DFT results

| Formula | Space group | Method | Calculated band-gap energy [eV] |
|---|---|---|---|
| antifluorite Rb2O | Fm-3m | GW (G0W0@r²SCAN) | 3.13 |